Calculated properties

According to r²SCAN, monoclinic Sn₃Ca₂O₈ [C2/m, no. 12] (+1% uniaxial strain along [010]) has a static dielectric constant of 9.1.
According to WC, Ba2OsBiO6 [R-3] (at 6 GPa) (remark: not the ground state) has a theoretical band gap of 0.23 eV.